1. a-In–Ga–Zn–O with cation ratio In:Ga:Zn = 2:3:1, O atom (bonded to 2 Ga and 1 Zn; to 2 Ga without the defect; 3.92 Å from the defect) at an O vacancy (charge +2; the missing O was bonded to 2 In, 1 Ga and 1 Zn; nearest metals In at 2.0 Å, Zn at 2.0 Å, In at 2.4 Å, Ga at 2.6 Å and Ga at 3.6 Å): DFT-r2SCAN (remark: such values missed their lab check; a learned potential made the glass) ¹⁷O quadrupole coupling constant (C_Q) -6.43 MHz, asymmetry parameter of the nuclear quadrupole interaction 0.56
2. amorphous In-Ga oxide (In:Ga = 2:1), O atom (bonded to 3 In and 1 Ga; 3.58 Å from the defect) at an O vacancy (charge +2; the missing O was bonded to 2 In and 2 Ga; nearest metals In at 1.8 Å, Ga at 2.1 Å, In at 2.2 Å, Ga at 2.6 Å and Ga at 3.4 Å): HSE06 on r²SCAN geometries (remark: such values missed their lab check; a learned potential made the glass; includes a lasting rearrangement of the glass) ¹⁷O quadrupole coupling constant (C_Q) -1.80 MHz
3. a-InZnO (In:Zn = 1:5), O atom (bonded to 2 In and 2 Zn; 3.31 Å from the defect) at interstitial H (charge -1; as a hydroxyl; nearest metals Zn at 2.4 Å, Zn at 2.5 Å, Zn at 2.7 Å, Zn at 2.8 Å and In at 2.8 Å): LAK on r²SCAN geometries (remark: such values missed their lab check; a learned potential made the glass; it may ionize in a larger cell; metals trap two of the electrons, and in HSE06 such forms are almost never as stable as charge +1; includes a lasting rearrangement of the glass) ¹⁷O quadrupole coupling constant (C_Q) 1.56 MHz
4. a-InGaO (In:Ga = 1:5), O atom (bonded to 2 In and 2 Ga; 3.36 Å from the defect) at an O vacancy holding one H (charge +1; as H on metal; the missing O was bonded to 1 In and 2 Ga; nearest metals Ga at 1.7 Å, In at 2.1 Å, Ga at 2.3 Å, Ga at 3.2 Å and Ga at 3.4 Å): DFT-r2SCAN (remark: such values missed their lab check; a learned potential made the glass) ¹⁷O quadrupole coupling constant (C_Q) 2.79 MHz, asymmetry parameter of the nuclear quadrupole interaction 0.29